DFT results

Within vdW-DF-cx, tetragonal O5Pb2TiZn (I4mm) is found to have a magnetic moment per atom of 0.00 μB per atom.
Within r2SCAN+rVV10, orthorhombic Au2CdSe2 (C222) is found to have a magnetic moment per atom of 0.00 μB per atom.
CsAgO (P-6m2) was studied in DFT-r2SCAN, where its magnetic moment per atom equals 0.00 μB per atom.
hexagonal STl (P-62m) was studied in r2SCAN+rVV10, where its magnetic moment per atom equals 0.00 μB per atom.